Computed values

trigonal BiInCuAu3 (No. 156) was studied in DFT (LDA), where its density of states N(E) averaged over approximately EF ± 0.2 eV equals 0.377 states/eV per atom.

Within DFT-PBEsol, monoclinic Ga3PAs2 (No. 12) (ordered C2/m structure with 50% unlike-atom pairs) is found to have an E_f of -0.06 eV atom⁻¹.

hexagonal PdLa2As2 (No. 194) (P = 1.5 GPa) was studied in vdW-DF-cx, where its V/N equals 24.5 Å^3/atom.

orthorhombic Ga4PtIrSr2 (No. 38) (biaxial ε∥ = -1.5%, (001) plane) was studied in DFT-r2SCAN, where its longest Ir bond length in the first coordination shell equals 2.544 Å and its out-of-plane strain normal to (001) equals 1.324 %.